Computed values

1. ordered SnPtS0.5Se3.5 (space group Cm), isolated sheet, 1 layer: HSE06 (remark: doubtful) conduction band minimum below the vacuum level 4.49 eV
2. Ni5Al2Ge (space group C2/m), Si substituting for Al, 1 in 8: LDA (remark: doubtful: it includes the strain energy of another functional's geometry) ΔE_sub 0.10 eV
3. Ag14InSn (space group P4/mmm), neutral antisite In on the Ag sublattice (In_Ag) (site 2 of 5), 32-atom cell, from the pure elements: GGA-PBEsol (remark: doubtful) formation energy -0.19 eV
4. Ta2MoRh9 (space group P4/mmm), neutral missing Rh atom (v_Rh) (site 2 of 4), 48-atom cell: r²SCAN DOS within ~0.4 eV of E_F 0.613 states/eV per atom
5. Rh4SiP (space group R-3m), Sb replacing P (Sb_P), 1 in 4: r²SCAN ΔE_sub 2.10 eV
6. Hf6Zr2Mn (space group P-62m), neutral Hf-on-Zr antisite, 27-atom cell, from the pure elements: PET-OMat-S (machine-learned potential) formation energy -0.03 eV
7. Ta7WC4 (space group Pm), vanadium replacing Ta (site 5 of 7), 1 in 14: r²SCAN lattice parameter along the a axis 5.351 Å, unit-cell parameter b 3.092 Å, c-axis length 9.761 Å, doped-site bond distance d_avg, averaged over the 3 nearest neighbours 2.090 Å, change in cell volume per atom -1.180 %
8. 2H-vanadium(IV) selenide, isolated sheet, 1 layer: HSE06+D3(BJ) net magnetic moment μ 0.33 μB per atom
9. Zr2BiO2(101) (space group I4/mmm), 3.5 Å film: rMS-RPBEl DOS within ~0.2 eV of E_F 0.370 states/eV per atom
10. MnBiS2 (space group C2/m): optB86b-vdW net magnetic moment μ 0.51 μB per atom
11. PrCo2B2 (space group I4/mmm), (101) surface, 13.2 Å film: GGA-PBEsol γ_surf 2.64 J m⁻²
12. MgZn2SSe2 (space group Cm): SevenNet-l3i5 (machine-learned potential) G_VRH 19.80 GPa, aggregate Young's modulus Y (VRH) 53.16 GPa, Poisson's ratio ν_H in the Hill approximation 0.343, longitudinal sound velocity v_l (polycrystalline) 4.511 km s⁻¹, speed of sound (shear waves, polycrystal) 2.207 km s⁻¹, elastic-constant Debye temperature T_D 257.7 K
13. Ba2PbSrO4 (space group Cmmm): HSE06 atomic volume 19.3 Å³ per atom
14. potassium hexafluoroiridate(IV) (K2IrF6) (space group P-3m1), Cs replacing K (Cs_K), 1 in 6: LDA total spin magnetic moment of the cell 3 Bohr magnetons, largest local magnetic moment (spin contribution) 0.646 Bohr magnetons
15. NaHgF3(11-20) (space group R3c), 11.7 Å film: HSE06 conduction band minimum below the vacuum level 4.56 eV
16. dicobalt diphosphate (Co2P2O7) (space group C2/m), Bi replacing Co (Bi_Co), 1 in 6: PBEsol+DMFT largest paramagnetic-state d-shell local moment at long times 2.922 Bohr magnetons, maximum instantaneous local moment of a d shell 2.937 Bohr magnetons
17. MgYHgTl (space group Imm2): r²SCAN atomic volume 23.9 Å³ per atom
18. Ta3Mo2Rh, (010) film, about 13 Å thick ({110} on the underlying cubic axes): r²SCAN DOS within ~0.2 eV of E_F 0.763 states/eV per atom
19. Co21B6Sn2 (space group Fm-3m), Mn replacing Co (Mn_Co) (12-fold site), 1 in 21: GGA-PBEsol DOS within ~0.4 eV of E_F 1.223 states/eV per atom, spin polarization ratio near the Fermi energy -17.60 %, total spin magnetic moment of the cell 11.94 Bohr magnetons, largest local magnetic moment (spin contribution) 2.087 Bohr magnetons
20. Li2AlPt3Pd6 (space group C2/m): WC calculated energy band gap 0.00 eV
21. ordered In1.5Al0.5O3(11-20) (space group P-6m2), 6.8 Å film: HISS IP 7.50 eV
22. ordered Zn0.5Hg0.5GePAs (space group P1): v2-sregTM harmonic mean of the directional hole effective masses 0.174 m_e
23. Ti2MnTe6, neutral missing Te atom (v_Te) (next to 1 Mn and 2 Ti) in a sheet, 27-atom cell: HISS total spin magnetic moment of the cell 12.51 Bohr magnetons, largest local magnetic moment (spin contribution) 4.078 Bohr magnetons
24. chalcopyrite magnesium germanium diphosphide, Bi replacing Mg (Bi_Mg), 1 in 10: optB86b-vdW (remark: doubtful: it includes the strain energy of another functional's geometry) ΔE_sub 3.08 eV